Q: What does r2SCAN+rVV10 give for a short-circuited Al(111)/wurtzite AlN(0001)/Al(111) capacitor (8 cation planes thick, fcc Al strained to fit the film, abrupt single-domain model, polarized from bottom to top, with one N vacancy in the layer of cation plane 6 from the bottom, one per 58 Å², neutral cell, planes counted from the interface that the polarization points away from) (remark: not checked against measurements; an electrode reconstructed)?
A: The defect-induced band shift relative to the Fermi level in cation plane 7 is -0.65 eV and the defect-induced band shift relative to the Fermi level in cation plane 8 is -0.15 eV.

Q: What does r2SCAN+rVV10 give for a shorted FeCAP made of (001)-oriented Pca21 Hf0.5Zr0.5O2 and V(110) electrodes (8 cation planes thick, ordered alloy, bcc V strained to fit the film, abrupt single-domain model, polarization counted from cubic fluorite, polarized from bottom to top, with one O moved from the film's outermost layer into the electrode at the top interface, one per 79 Å², neutral cell, planes counted from the interface that the polarization points away from) (remark: not checked against measurements)?
A: The defect-induced band shift relative to the Fermi level in cation plane 7 is 0.02 eV and the defect-induced band shift relative to the Fermi level in cation plane 8 is 0.07 eV.